nitrogen [P6$_3$/mmc, hexagonal]
functional: HSE06+BSE
binding energy of the lowest direct exciton: 6.218 eV
energy of the lowest bright exciton: 7.447 eV
refractive index at 589 nm with excitons: 1.392
lab value: N2 (solid): refractive index 1.22 (at 488 nm, 60 K)

Al$_6$As$_5$Sb [P3m1, trigonal]
functional: vdW-DF3-opt2
remark: doubtful: it includes the strain energy of another functional's geometry
energy of formation: -0.43 eV/atom

LiBa$_2$CuAs$_2$ [P-6m2, hexagonal]
functional: PET-MAD-S 1.6+D3(BJ) (machine-learned potential)
bulk modulus: 48 GPa

Al$_6$As$_5$N [P31m, trigonal]
functional: r2SCAN
energy of formation: -0.68 eV/atom